Calculated properties

Q: What does GGA-PBEsol give for the (100) surface of KInTe2 in I4/mcm (17.1 Å film)?
A: The ionization potential is 5.36 eV.

Q: What does HSE06 give for a (100)-oriented surface of tin telluride Sn2Te5 in C2/m (11.7 Å thick)?
A: The ionization potential is 4.98 eV.

Q: What does HSE06 give for a (010)-oriented surface of beryllium zinc telluride Be2ZnTe3 in Cc (6.1 Å thick)?
A: The ionization potential is 5.82 eV.

Q: What does r²SCAN give for a (100)-oriented surface of Ag2AlBO4 in I-4 (4.8 Å thick)?
A: The ionization potential is 5.24 eV.